Computed values

Task: estimate the r2SCAN with HSE06 band edges result for fluorine substituting for selenium in monoclinic FeSbSe in P21/c.
Answer: unpaired electron count at charge +1 0.00, unpaired electron count at charge 0 1 and unpaired electron count at charge -1 2